Simulation summary

crystal	space group	method	average volume per atom [A^3/atom]
Hf$_3$Pb	#221	DFT-PBEsol	21.5